Simulation summary

m-zirconium dioxide, lead-on-zirconium substitution (Pb_Zr), charge -1, spin 1/2, about C1 symmetry, nucleus: Pb with 7 O at 2.17 to 2.48 Å, part of the defect and with the most spin by HSE06 (remark: this charge is never the stable one; the isotropic part lacks core polarization) => principal ²⁰⁷Pb hyperfine value (smallest in size) 42894 MHz, principal ²⁰⁷Pb hyperfine value (middle in size) 42916 MHz, principal ²⁰⁷Pb hyperfine value (largest in size) 42973 MHz
magnesia (space group Fm-3m), rhenium-on-magnesium substitution (Re_Mg), net spin 3 μB at charge +2 and 2 μB at charge +1 by r2SCAN + one-dimensional multiphonon theory with HSE06 coupling (remark: from an extrapolated curve; other routes probably dominate; such values missed their lab check badly, and real capture can be far faster) => direct multiphonon capture cross-section at 300 K (electron capture at charge +2) 7.8e-24 cm²